| formula | space group | system | method | remark | result |
|---|---|---|---|---|---|
| gas-phase dissociative electron attachment e⁻ + GeF4(SMe2) → GeF4⁻ + Me2S | - | - | PBE0-D3(BJ)//ωB97X-D3(BJ) | not checked against measurements | thermodynamic threshold energy at 0 K -0.98 eV |
| the gas-phase dissociative electron attachment e⁻ + WO2Me → WO2⁻ + CH3 | - | - | ωB97M-V//ωB97X-D3(BJ) | not checked against measurements | thermodynamic threshold energy at 0 K 1.24 eV |
| aqueous reaction of HCl with Ti(OH)3-NHTi(OH)3 (a model cluster for the oxidised surface of titanium nitride) that breaks the Ti–N bond | - | via initial addition of the incoming ligand to the metal, 1 M etchant as a preformed complex, 3 added explicit waters | LC-ωPBE-D3(BJ)/SMD//B3LYP-D4 | this method missed its lab check; includes the metal's uptake of water; the metal may hold too few waters; forms with a further bridge, which can be much lower, were left out | Gibbs energy change ΔG for forming the prereaction complex from the separated reactants at 25 °C -42.1 kJ/mol; intermediate free energy referenced to the free reactants (bond not yet broken, entering group other than water bonded to the metal, 25 °C) -49.9 kJ/mol; G(TS2) − G(separated reactants) for the Ti–N bond-breaking step at 25 °C -17.3 kJ/mol; Gibbs energy ΔG of the post-reactive complex relative to the reactants at infinite separation (25 °C) -95.3 kJ/mol |
| amorphous Al2O3 bearing 7.2 fluorine atoms per square nanometer | - | C atom (bonded to 2 H, C and Al; one of 2 alike) of intact adsorbed AlEt3, adsorbed at an areal density of 0.90/nm² | HSE06 ΔSCF on r2SCAN+rVV10 geometries | not checked against measurements; one small patch, and a learned potential made the glass; the surface is metastable, as it has a lower form; partly dissociated, with a bond stretched by over 18%; a bond of the surface opens | ΔBE(C 1s) vs. C bonded to 2 H, C and Al in AlEt3(g) 0.31 eV |
| a-Si3N4 surface bearing 4.3 NH2 groups and 4.3 NH groups per nm² | - | reaction [C2H2N3]* + Hf(NMe2)4 → NMe2* + [C2H2N3]Hf(NMe2)3 (Hf(NMe2)4 = tetrakis(dimethylamido)hafnium) at a full inhibitor layer of 1,2,4-triazole (bound by triazole + NH2* → C2H2N3* + NH3; 3.4 per nm²), at a gas pressure of 10 Pa, in a 1.16 nm² simulation cell | transition-state theory on r2SCAN+rVV10 | not checked against measurements; its edge-sharing tetrahedra may be unusually reactive; one patch of a glass that a learned potential made; the slab has a lower form; with estimated vibrations | log10(r_net / s⁻¹) per site at 150 °C, competing reactions neglected -14.3; log10(r_net / s⁻¹) per site at 250 °C, competing reactions neglected -12.9; log10(r_net / s⁻¹) per site at 350 °C, competing reactions neglected -11.8 |
| hydroxylated (101) face of α-cristobalite SiO2 with 4.9 OH nm⁻² present as single silanols | - | band of the O-H stretch of OH bonded to Hf and Si (one mode per cell) at the reacting site before the step Hf-O-H* + SiCl4 → Hf-O-SiCl3* + HCl (earlier: HfCl4 binds at O-H and loses Cl as HCl, then H2O replaces the grafted group's Cl with OH, releasing HCl (three times)), in-plane cell area of 1.6 nm² | DFT-PBEsol | - | ⟨d⟩ of the stretching bonds 0.982 Å |
| wurtzite zinc oxide | P63mc | Ga substitutional on Zn adjacent to a missing Zn atom, charge +1, spin 1, about Cs symmetry, nucleus: Zn with 4 O at 1.94 to 2.00 Å, 2.0 Å from the atom with the most spin, mean of 2 alike, the lower in isotropic coupling's size of 2 such | DFT-HSE06 | - | ⁶⁷Zn quadrupolar coupling constant CQ 17.1 MHz; asymmetry parameter of the electric-field-gradient (EFG) tensor 0.35; local spin population from Voronoi analysis 0.005 electrons; integrated s spin density inside the atomic PAW sphere -0.005 electrons; p contribution to the site's PAW-sphere spin magnetisation -0.006 electrons; Nd↑ − Nd↓ in the atom's PAW sphere 0.016 electrons |
| gaseous Ni(CO)3(SMe2) | - | name: tricarbonyl(dimethyl sulfide)nickel | B2GP-PLYP-D3(BJ)//ωB97X-D3(BJ) | not checked against measurements; the double hybrid and the other functionals disagree | vertical ionization potential 9.52 eV; IP_ad 9.19 eV |
| wurtzite-structure GaN containing 8.33 at.% calcium and 8.33 at.% titanium relative to total cations | - | σ = 0, Ga40Ca4Ti4N48 SQS (one configuration), homogeneous P reversal, wurtzite → h-BN-like → inverted wurtzite | DFT-r2SCAN | the same calculation in r2SCAN+rVV10 missed its lab check; real films switch at far lower fields | theoretical intrinsic coercivity from the steepest slope of the polarization-reversal path, forward 33.8 MV/cm; backward intrinsic coercive field (maximum-slope estimate from the switching path) 32.8 MV/cm |
| amorphous form of InGaZnO4 | - | Zn atom (bonded to 5 O; 2.34 Å from the defect) at interstitial H (charge +1; as a hydroxyl; nearest metals Zn at 2.3 Å, Ga at 2.4 Å, Zn at 2.8 Å, In at 3.0 Å and Ga at 3.1 Å) | HSE06 on r2SCAN geometries | such values missed their lab check; a learned potential made the glass; the structure isn't a minimum in HSE06; includes a lasting rearrangement of the glass | ⁶⁷Zn quadrupole coupling constant (C_Q) -12.1 MHz |
| isolated neutral Na–Fe atom pair | - | lowest state found, impact parameter b = 0, vs. Ecm | scalar-relativistic MP2 | not checked against measurements | r_min(E = 1 eV) 1.891 Å; r_min(E = 3 eV) 1.668 Å; r_min(E = 10 eV) 1.381 Å; r_min(E = 30 eV) 1.121 Å; r_min(E = 100 eV) 0.854 Å; r_min(E = 300 eV) 0.614 Å |
| surface decomposition of SiH2I* to SiHI* + H* on the Si termination of NbSi2(10-12) | - | - | r2SCAN+rVV10//rev-vdW-DF2 | not checked against measurements; a bond is so stretched that an adsorbate may be little more than its pieces | surface reaction energy ΔE, each adsorbate in its own cell -0.26 eV |
| the reaction cyclo[CH(CH2CH3)CH2CH2CH2CH2CH2]* → cyclo[C(CH2CH3)CH2CH2CH2CH2CH2]* + H* on Ru(10-15) | - | - | harmonic transition-state theory on rev-vdW-DF2 | this method missed its lab check on barriers | 200 °C forward rate constant, log10(k/s⁻¹) 7.7; 300 °C forward rate constant, log10(k/s⁻¹) 8.5; 400 °C forward rate constant, log10(k/s⁻¹) 9.1; log10 of the reverse rate constant in s⁻¹ at 300 °C, per site at unit coverages 5.3; log10 of the reaction probability per incident gas molecule at 300 °C 0.0 |
| CH3C(CH)CH(ads) → CH3CCH(ads) + CH(ads) on mixed-terminated (Al/Rh) RhAl(110) | - | - | r2SCAN+rVV10//rev-vdW-DF2 | the same calculation in rev-vdW-DF2 missed its lab check; the saddle has no imaginary mode on a rigid slab; the barrier may be too low, as DFT didn't follow the whole path | Ea from the adsorbed reactant 1.29 eV |
| MeOH adsorbed on bare Pd(111) | - | coverage 0.95 per nm², intact | r2SCAN+rVV10 | - | shortest bond from adsorbate O to surface Pd 2.28 Å; largest C-O bond length change upon adsorption 0.018 Å; largest O-H bond length change upon adsorption 0.007 Å; largest C-H bond length change upon adsorption -0.003 Å |
| Ge (Fd-3m) with Te on 0.463% of the Ge sites (2.0×10²⁰ cm⁻³) | - | periodic array of neutral dopants, at the undoped r2SCAN lattice | DFT-r2SCAN | - | mean Δa/a0 (free cell) 0.180 %; dopant-induced linear strain normalized to dopant density 8.87 Å^3 |